First-principles data

Crystal, Case, Method, Remark, "Migration energy for long-range transport measured from the global-minimum site, charge state +2 [eV]"
"amorphous InGaZnO4 with an O vacancy, quenched at a rate of 270 K/ps", S1 (168-atom structural model), HSE, a learned potential made the glass; not checked against measurements; the highest saddle's energy is only estimated; corrected for the glass's own relaxation, 1.66